Simulation summary

Compound, Space group, System, Theory, Remark, Result
orthorhombic strontium hexafluorozirconate (SrZrF6), "Cmme, orthorhombic", substitutional aluminum on the zirconium site, r2SCAN with HSE06 band edges, further charges may be stable, transition level above valence band (0/-1) 2.05 eV; transition level below conduction band (0/-1) 6.67 eV
sillenite-type Bi12TiO20, -, "substitutional nitrogen on the oxygen site, Wyckoff position 8c at (0.19, 0.19, 0.19)", DFT-HSE06, -, transition level above valence band (+3/+2) 1.25 eV; transition level below conduction band (+3/+2) 2.28 eV
2H-tungsten diselenide, "P63/mmc, hexagonal", selenium vacancy defect neighboring substitutional oxygen on the selenium site, DFT-HSE06, -, transition level above valence band (0/-1) 1.14 eV; transition level below conduction band (0/-1) 0.31 eV
orthorhombic LiCl·H2O, "Cmcm, orthorhombic", interstitial oxygen, r2SCAN with HSE06 band edges, -, transition level above valence band (+2/+1) 0.33 eV; transition level below conduction band (+2/+1) 6.61 eV; transition level above valence band (+1/0) 1.02 eV; transition level below conduction band (+1/0) 5.93 eV; transition level above valence band (0/-2) 3.14 eV; transition level below conduction band (0/-2) 3.81 eV
Hf7ZrO16, P-1, interstitial Hf, DD-RSH-CAM, further charges may be stable, transition level above valence band (+4/+3) 4.00 eV; transition level below conduction band (+4/+3) 2.70 eV; transition level above valence band (+3/+2) 4.72 eV; transition level below conduction band (+3/+2) 1.99 eV; transition level above valence band (+2/+1) 5.02 eV; transition level below conduction band (+2/+1) 1.68 eV
YCuW2O8, P-1, Mg on Cu's site, r2SCAN with HSE06 band edges, further charges may be stable, transition level above valence band (+1/0) 1.83 eV; transition level below conduction band (+1/0) 0.53 eV
HfO2, Pca21, Sc on Hf's site next to a vacancy of O, DFT-HSE06, -, transition level above valence band (-1/-3) 5.56 eV; transition level below conduction band (-1/-3) 0.53 eV
Au2O(SeO3)2, Pba2, Ni on Au's site, r2SCAN+rVV10 with HSE06 band edges, -, transition level above valence band (0/-1) 1.91 eV; transition level below conduction band (0/-1) 1.09 eV
alpha-Bi2O2(SeO3), Aem2, "N on O's site, site 8d at 0.42 0.15 0.17", r2SCAN+rVV10 with HSE06 band edges, -, transition level above valence band (+1/0) 0.77 eV; transition level below conduction band (+1/0) 3.29 eV; transition level above valence band (0/-1) 1.08 eV; transition level below conduction band (0/-1) 2.98 eV
β-silicon nitride, "P63/m, hexagonal", oxygen interstitial neighboring a silicon vacancy defect, DFT-r2SCAN, v_Si–O_i(-4) may not be converged; the host may rearrange around v_Si–O_i(-5); v_Si–O_i(-5) may not be converged; v_Si–O_i can rearrange into a lower defect, transition level above valence band (-4/-5) 3.19 eV
orthorhombic HgCdS2, "Pmn21, orthorhombic", antisite sulfur on the mercury sublattice, DFT-HSE06, further charges may be stable, transition level above valence band (+2/+1) 0.20 eV; transition level below conduction band (+2/+1) 1.04 eV; transition level above valence band (+1/0) 0.66 eV; transition level below conduction band (+1/0) 0.58 eV
β-PtO2, Pnnm, Ni on Pt's site, DFT-HSE06, further charges may be stable, transition level above valence band (0/-1) 0.19 eV; transition level below conduction band (0/-1) 1.85 eV; transition level above valence band (-1/-2) 0.92 eV; transition level below conduction band (-1/-2) 1.12 eV